Compound & Symmetry & System & Functional & Result \\
\hline
SnGeSeTe & Cc & (010) surface, 12.6 Å film & HSE06 & calculated smallest direct gap 0.875 eV \\
Y$_2$CuAl$_3$ & Cm, monoclinic & - & MACE-MPA-0 (machine-learned potential) & shear modulus (Hill average) 44.68 GPa; Young's modulus (Hill average) 110.8 GPa; Poisson's ratio (Hill average) 0.240; longitudinal speed of sound in a polycrystal 5.470 km/s; transverse speed of sound in a polycrystal 3.200 km/s; elastic Debye temperature 386.4 K \\
BiSO$_3$F(001) surface & P2$_1$/m, monoclinic & 12.9 Å thick film & HSEsol+SOC & ionization potential 7.3 eV \\
Pt$_3$NiAl$_5$ & P3m1, trigonal & - & r2SCAN & energy of formation -0.8 eV per atom \\